Calculated properties

Formula & Symmetry & Functional & States at the Fermi level [per eV per atom] \\
\hline
tetragonal MgGa2Al2 & I4/mmm, no. 139 & r²SCAN & 0.27 \\
tetragonal EuCu2Sb2 & P4/nmm, no. 129 & r²SCAN & 0.41 \\
hexagonal Ru6CuP4 & P-6m2, no. 187 & r²SCAN & 0.37 \\
triclinic C26H22N6S8 & P-1, no. 2 & r2SCAN+rVV10 & 0.047 \\
orthorhombic Ti12CuSn3 & Pmmm, no. 47 & r²SCAN & 0.98 \\
tetragonal YSc12Al3 & P4/mmm, no. 123 & r²SCAN & 0.89 \\
monoclinic AgCoTe4 & C2/m, no. 12 & r2SCAN+rVV10 & 0.31 \\
tetragonal Nb5Sn2Ge & I4/mcm, no. 140 & r²SCAN & 0.55 \\